Simulation summary

Task: estimate the PBEsol+D3(BJ) result for Mg2HgZnS4 [R3m, No. 160].
Answer: calculated VBM–CBM gap 1.02 eV

Q: What does PBEsol give for Cs3RbIr2Cl2Br10 [Pmm2, No. 25] (at 2 gigapascals)?
A: The DOS within ~0.4 eV of EF is 0.655 states/eV per atom.

Q: What does PBEsol give for Na2Sb2SeS3 [C2/m, No. 12]?
A: The average electron effective mass is 0.22 m_e.

Task: estimate the PBEsol result for Ca4SbAsBr2 [I-4m2, No. 119].
Answer: formation enthalpy -1.54 eV atom⁻¹

Q: What does HSE06 give for KCdPS4 [I-4, No. 82] (remark: doubtful)?
A: The hole conductivity effective mass (directional harmonic mean) is 3.348 m_e.

Q: What does PET-MAD-S 1.6 (machine-learned potential) give for HfTiAsB [P63mc]?
A: The atomic volume is 15.5 Å³/atom.

Q: What does PBEsol+U give for NpBr4 [I41/amd, No. 141]?
A: The net spin moment is 0.60 μ_B/atom.

Task: estimate the rVV10 result for C7H13Cl2N [P212121, No. 19].
Answer: lowest q = 0 optical phonon frequency ν_opt (minus sign if imaginary) 30.38 cm⁻¹

Task: estimate the r2SCAN+D3(BJ) result for Al2STe2 [C2/m, No. 12].
Answer: atomic volume 30.1 Å³/atom

Q: What does PET-OMAD-S (machine-learned potential) give for In5AlP5As [P3m1]?
A: The atomic volume is 25.0 Å³/atom.

Task: estimate the MACE-MPA-0 (machine-learned potential) result for TiMnFePt [F-43m, No. 216].
Answer: lowest q = 0 optical phonon frequency ν_opt (minus sign if imaginary) 146.4 cm⁻¹

Q: What does rev-vdW-DF2 give for NbWMoSe6 [Cm] (remark: doubtful: it includes the strain energy of another functional's geometry)?
A: The formation enthalpy is -0.67 eV atom⁻¹.

Q: What does r2SCAN give for Nb3W [Immm, No. 71]?
A: The DOS within ~0.2 eV of EF is 1.017 states/eV per atom, the average vF is 4.810 10⁵ m/s, the arithmetic mean of the Voigt and Reuss shear moduli is 37.58 GPa, the VRH Young's modulus is 106.2 GPa, the Voigt-Reuss-Hill Poisson ratio ν_VRH is 0.413 and the longitudinal wave velocity of the polycrystalline aggregate is 4.788 km/s.

Q: What does r2SCAN give for Ti6Fe5Al [Immm] (at 12 GPa)?
A: The DOS within ~0.4 eV of EF is 0.643 states/eV per atom.

Q: What does mTASK give for C4H6Te4 [P21/c, No. 14]?
A: The calculated VBM–CBM gap is 0.00 eV.

Q: What does r2SCAN give for Cu2ZnGaTe4 [Ama2, No. 40]?
A: The calculated VBM–CBM gap is 0.00 eV.

Q: What does PBEsol give for TaAl8 [I4/mmm]?
A: The atomic volume is 16.1 Å³/atom.

Task: estimate the r2SCAN result for NiAu3In [I4mm, No. 107] (at 5 gigapascals).
Answer: cell parameter a 3.096 angstrom, c lattice constant 17.04 angstrom, ρ 15.54 g/cm3, average nearest-neighbour interatomic distance 2.724 angstrom, minimum first-shell coordination distance d_min of In 2.890 angstrom and longest In–neighbour distance in the first coordination sphere 3.736 angstrom

Task: estimate the SevenNet-l3i5 (machine-learned potential) result for Rh8Ir [I4/mmm] (at 4 GPa).
Answer: atomic volume 14.1 Å³/atom

Task: estimate the r2SCAN+rVV10 result for VCo3 [P63/mmc, No. 194] ((10-10)-plane biaxial strain: -2%).
Answer: calculated VBM–CBM gap 0.00 eV

Task: estimate the PBEsol+DMFT result for YMnCuP2 [I-4m2, No. 119] (remark: not the ground state).
Answer: long-time d-shell moment in the paramagnet (maximum over sites) 1.782 μ_B and largest instantaneous d-shell moment m_inst 2.433 μ_B

Q: What does HSE06 give for CsHg2GaTe4 [I222, No. 23] (in the CsHg2InTe4 lattice)?
A: The calculated VBM–CBM gap is 2.11 eV.

Q: What does PBEsol give for MoTa2Nb4 [C2/m, No. 12] (at 3 gigapascals)?
A: The DOS within ~0.2 eV of EF is 1.110 states/eV per atom.

Task: estimate the PBEsol result for Ag4In4Se5S3 [P1, No. 1] ((001)-plane biaxial strain: +2%).
Answer: atomic volume 26.4 Å³/atom

Q: What does WC give for Ag3Cd [Pm-3m] (on the lattice of Ag3In) (remark: doubtful)?
A: The average vF is 12.56 10⁵ m/s.

Task: estimate the r2SCAN result for SnCd3Se4 [Pmmm, No. 47].
Answer: ρ 6.680 g/cm3 and average nearest-neighbour interatomic distance 2.852 angstrom

Q: What does EAM (force field) give for MgPd2Ag [F-43m] (remark: doubtful: the cell is unstable against strain in DFT)?
A: The arithmetic mean of the Voigt and Reuss shear moduli is 19.99 GPa, the VRH Young's modulus is 56.80 GPa and the Voigt-Reuss-Hill Poisson ratio ν_VRH is 0.421.

Q: What does PBEsol give for CaPtP6 [C2/m, No. 12]?
A: The bulk elastic modulus is 50 GPa.

Q: What does PBEsol give for Ag2HgGeS2Se2 [Fmm2]?
A: The atomic volume is 24.1 Å³/atom.

Task: estimate the BEEF-vdW result for Pt5NiAu4 [P4/mmm] (remark: doubtful).
Answer: spin polarization near the Fermi level -23.26 %

Q: What does PET-OMat-S (machine-learned potential) give for InGa6N7 [R3m, No. 160] (remark: without LO-TO splitting)?
A: The ω_max(Γ) is 691 cm⁻¹.

Task: estimate the HSE06+D3(BJ) result for CsSrH3 [Pm-3m, No. 221] (in the CsCaH3 lattice).
Answer: calculated smallest valence-to-conduction band gap at the same k-point 3.585 eV